First-principles data

## Co4ErMn [F-43m]
SevenNet-0 (machine-learned potential) results
bulk modulus K: 116 GPa